Computed values

gaseous AlMe2(NSi2H6), name: (disilylamido)dimethylaluminium | binary-encounter-Bethe (BEB) theory on G0W0 levels//ωB97X-D3(BJ) (remark: not checked against measurements) | total electron-impact ionization cross section at 100 eV 19.3 Å² | total electron-impact ionization cross section at 200 eV 14.6 Å² | total electron-impact ionization cross section at 500 eV 8.26 Å² | total electron-impact ionization cross section at 1000 eV 4.93 Å²
gaseous Zr(NCO)4, name: tetrakis(isocyanato)zirconium | binary-encounter-Bethe (BEB) theory on G0W0 levels//ωB97X-D3(BJ) (remark: not checked against measurements) | total electron-impact ionization cross section at 100 eV 21.9 Å² | total electron-impact ionization cross section at 200 eV 18.6 Å² | total electron-impact ionization cross section at 500 eV 11.5 Å² | total electron-impact ionization cross section at 1000 eV 7.15 Å²
gaseous AlCl2(OMe), name: dichloro(methoxo)aluminium | binary-encounter-Bethe (BEB) theory on G0W0 levels//ωB97X-D3(BJ) (remark: not checked against measurements) | total electron-impact ionization cross section at 100 eV 13.3 Å² | total electron-impact ionization cross section at 200 eV 10.5 Å² | total electron-impact ionization cross section at 500 eV 6.08 Å² | total electron-impact ionization cross section at 1000 eV 3.67 Å²